{"compound": "zinc-blende InP", "space_group": "F-43m", "system": "C on P's site next to Sn on In's site, charge 0, atom: Sn with 1 C at 2.18 Å and 3 P at 2.57 Å, part of the defect", "method": "HSE06 ΔSCF on r2SCAN geometries", "remark": "such values missed their lab check, which had only other elements; one k-point can split like atoms by about 0.3 eV", "Sn 3d BE shift referenced to the tin-on-indium defect with charge +1 [eV]": -0.45}
{"compound": "bixbyite In2O3", "space_group": "Ia-3, cubic", "system": "Sn–Zn defect pair (Sn_In–Zn_In), charge 0, on the In site with 6 O at 2.13 to 2.23 Å and the In site with 6 O at 2.18 Å, atom: Sn with 6 O at 2.05 to 2.11 Å, part of the defect", "method": "PBEsol ΔSCF on r2SCAN geometries", "remark": "such values missed their lab check, which had only other elements", "Sn 3d BE shift referenced to the tin-on-indium defect with charge +1 [eV]": -0.47}
{"compound": "wurtzite ZnO", "system": "Ag–Sn defect pair (Ag_Zn–Sn_Zn), charge +1, atom: Sn with 5 O at 1.97 to 2.11 Å, part of the defect", "method": "r2SCAN ΔSCF", "remark": "such values missed their lab check, which had only other elements", "Sn 3d BE shift referenced to the tin-on-zinc defect with charge +2 [eV]": -1.07, "Sn 3d initial-state CLS vs. Sn_Zn (q = +2) [eV]": -1.15, "final-state component of the Sn 3d CLS (vs. Sn_Zn with q = +2) [eV]": 0.08}
{"compound": "α-SnO", "system": "F–vacancy defect pair (F_O–V_O), charge +1, atom: Sn with 2 O at 2.16 to 2.24 Å and 1 F at 2.43 Å, 2.2 Å from the defect", "method": "PBEsol ΔSCF on r2SCAN geometries", "remark": "such values missed their lab check, which had only other elements; less sure, as charge may have moved towards the hole", "Sn 3d core-level binding energy shift from the defect-free crystal [eV]": -0.12}